formula; symmetry; system; method; result
rutile SnO2; P4_2/mnm, #136; +3.6% uniaxial deformation along [001], cell otherwise fixed; rigid-ion Morse (force field); "energy difference ΔE with respect to the unstrained lattice 19.04 meV per atom; uniaxial stress (+ tensile, − compressive) 13.66 GPa"
Cs2CdS2; Ibam, #72; +1.6% biaxial strain in (010), no Poisson relaxation; PBEsol; "energy difference ΔE with respect to the unstrained lattice 2.624 meV per atom; average in-plane stress (σxx + σyy)/2 (tensile > 0) 0.744 GPa"
TeS2; P-3m1; +3% biaxial strain in the (0001) plane; rev-vdW-DF2; "energy difference ΔE with respect to the unstrained lattice 13.32 meV per atom; average in-plane stress (σxx + σyy)/2 (tensile > 0) 2.804 GPa"
α-Sn; -; +0.5% (110) biaxial strain; GFN1-xTB (tight binding); "energy difference ΔE with respect to the unstrained lattice 0.562 meV per atom; average in-plane stress (σxx + σyy)/2 (tensile > 0) 0.484 GPa"
Pb3Sn3Se2Te4; C2/m, #12; +3% (010) biaxial strain; r²SCAN; "energy difference ΔE with respect to the unstrained lattice 11.63 meV per atom; average in-plane stress (σxx + σyy)/2 (tensile > 0) 1.779 GPa"
YScV2O8; I-4, #82; +1.5% biaxial strain in (001), no Poisson relaxation; PBEsol; "energy difference ΔE with respect to the unstrained lattice 5.939 meV per atom; average in-plane stress (σxx + σyy)/2 (tensile > 0) 5.563 GPa"
MgHgBeS3; Imm2, #44; -4.5% (001) biaxial strain; r²SCAN+rVV10; "energy difference ΔE with respect to the unstrained lattice 22.34 meV per atom; average in-plane stress (σxx + σyy)/2 (tensile > 0) -4.089 GPa"
ordered MoS0.5SeTe0.5; R3m, #160; +2.4% (0001) biaxial strain; MACE-MPA-0+D3(BJ) (machine-learned potential); "energy difference ΔE with respect to the unstrained lattice 12.77 meV per atom; average in-plane stress (σxx + σyy)/2 (tensile > 0) 4.149 GPa"
SnGe12Si3; P3m1; +1.5% biaxial strain in the (0001) plane; PBEsol; "energy difference ΔE with respect to the unstrained lattice 5.318 meV per atom; average in-plane stress (σxx + σyy)/2 (tensile > 0) 2.397 GPa"
1T-SnSe2; P-3m1, #164; -1.5% (0001) biaxial strain; r²SCAN+rVV10; "energy difference ΔE with respect to the unstrained lattice 5.199 meV per atom; average in-plane stress (σxx + σyy)/2 (tensile > 0) -2.119 GPa"
ordered CdSe0.6Te0.4; R3m, #160; -1.5% axial strain in the [0001] direction; MACE-MPA-0 (machine-learned potential); "energy difference ΔE with respect to the unstrained lattice 1.166 meV per atom; uniaxial stress (+ tensile, − compressive) -0.754 GPa"
ordered Ga0.25Al0.75N; R-3m, #166; -3% biaxial strain in (0001), no Poisson relaxation; TM; "energy difference ΔE with respect to the unstrained lattice 36.91 meV per atom; average in-plane stress (σxx + σyy)/2 (tensile > 0) -24.28 GPa"
FeSi-type RuSi; P213; +1.5% uniaxial strain along [001]; CHGNet 0.3.0 (machine-learned potential); "energy difference ΔE with respect to the unstrained lattice -8.624 meV per atom; uniaxial stress (+ tensile, − compressive) 0.256 GPa"
ordered Mg0.6Zn0.4S0.6Se0.4; R3m, #160; -0.75% axial strain in the [1-100] direction; PBEsol; "energy difference ΔE with respect to the unstrained lattice 0.244 meV per atom; uniaxial stress (+ tensile, − compressive) -0.461 GPa"
Co5Al4Ge; P4/mmm, #123; +0.5% axial strain in the [001] direction; MACE-MPA-0 (machine-learned potential); "energy difference ΔE with respect to the unstrained lattice 0.186 meV per atom; uniaxial stress (+ tensile, − compressive) 1.004 GPa"
CuGaCl4; I-4, #82; +2% (001) biaxial strain; PBEsol; "energy difference ΔE with respect to the unstrained lattice 0.379 meV per atom; average in-plane stress (σxx + σyy)/2 (tensile > 0) 0.121 GPa"
Sn3S2Se4; P-3m1, #164; +4.5% (0001) biaxial strain; r²SCAN+rVV10; "energy difference ΔE with respect to the unstrained lattice 38.86 meV per atom; average in-plane stress (σxx + σyy)/2 (tensile > 0) 5.111 GPa"
ZnSnSb2; I-42d; -3% uniaxial strain along [110]; SOGGA; "energy difference ΔE with respect to the unstrained lattice 5.942 meV per atom; uniaxial stress (+ tensile, − compressive) -2.115 GPa"
ordered In0.5Ga0.5P0.25As0.75; R3m, #160; +3% (10-10) biaxial strain; Hartree-Fock; "energy difference ΔE with respect to the unstrained lattice 23.37 meV per atom; average in-plane stress (σxx + σyy)/2 (tensile > 0) 4.515 GPa"
CdInPS; R3m, #160; +2.4% axial strain in the [0001] direction; r²SCAN; "energy difference ΔE with respect to the unstrained lattice 4.092 meV per atom; uniaxial stress (+ tensile, − compressive) 2.254 GPa"
MnNi7; Fm-3m, #225; -2.25% biaxial strain in (001), no Poisson relaxation; MACE-MPA-0 (machine-learned potential); "energy difference ΔE with respect to the unstrained lattice 16.78 meV per atom; average in-plane stress (σxx + σyy)/2 (tensile > 0) -11.46 GPa"
Rb2TlI3; Immm, #71; -1.5% (001) biaxial strain; PBEsol; "energy difference ΔE with respect to the unstrained lattice 1.511 meV per atom; average in-plane stress (σxx + σyy)/2 (tensile > 0) -0.352 GPa"
B3 BeS; -; -1% (111) biaxial strain; r²SCAN; "energy difference ΔE with respect to the unstrained lattice 2.281 meV per atom; average in-plane stress (σxx + σyy)/2 (tensile > 0) -2.462 GPa"
Na2SrPbCl6; R3; +1.12% shear strain between [11-20] and [1-100]; r²SCAN; "energy difference ΔE with respect to the unstrained lattice 0.085 meV per atom; shear stress 0.085 GPa"